α-alumina in R-3c, No. 167, Si replacing Al, charge 0, spin 1/2, about C3 symmetry, nucleus: Al with 6 O at 1.92 Å, 2.81 Å from the atom with the most spin
functional: r2SCAN on HSE06 geometries
remark: this charge is never the stable one; the isotropic part lacks core polarization
isotropic ²⁷Al hyperfine coupling a: -11.2 MHz
axial ²⁷Al hyperfine coupling b (A∥ = a + 2b): 0.72 MHz

aluminum nitride, Si replacing N, charge 0, spin 1/2, about C1 symmetry, nucleus: Al with 3 N at 1.87 to 1.88 Å and 1 Si at 2.22 Å, 2.22 Å from the atom with the most spin
functional: DD-PBE0 on HSE06 geometries
remark: the isotropic part lacks core polarization
isotropic ²⁷Al hyperfine coupling a: -14.8 MHz
axial ²⁷Al hyperfine coupling b (A∥ = a + 2b): 1.16 MHz